Simulation summary

## SbNO (space group Cc), +1% biaxial strain in the (001) plane, other dimensions held
HSE results
remark: without LO-TO splitting
highest phonon wavenumber at q = 0 (without LO–TO splitting): 930 cm-1

## GaO3Si (space group P-31m)
r2SCAN+D4 results
remark: without LO-TO splitting
highest phonon wavenumber at q = 0 (without LO–TO splitting): 834 cm-1

## SrMn2Bi2 (space group I4/mmm), at 0.5 GPa
r²SCAN results
remark: without LO-TO splitting
highest phonon wavenumber at q = 0 (without LO–TO splitting): 190 cm-1

## Ni4ZnSb (space group C2/m)
GGA-PBEsol results
remark: without LO-TO splitting
highest phonon wavenumber at q = 0 (without LO–TO splitting): 264 cm-1

## HfIrAl (space group F-43m)
GGA-PBEsol results
remark: without LO-TO splitting
highest phonon wavenumber at q = 0 (without LO–TO splitting): 253 cm-1

## O8SnZn6 (space group Fm-3m)
PBEsol+U results
remark: without LO-TO splitting
highest phonon wavenumber at q = 0 (without LO–TO splitting): 582 cm-1

## BGaLi2S4 (space group I-4)
r²SCAN results
remark: without LO-TO splitting
highest phonon wavenumber at q = 0 (without LO–TO splitting): 625 cm-1

## GdPd2In (space group Fm-3m), -1% biaxial strain in the (001) plane
HSE results
remark: without LO-TO splitting
highest phonon wavenumber at q = 0 (without LO–TO splitting): 140 cm-1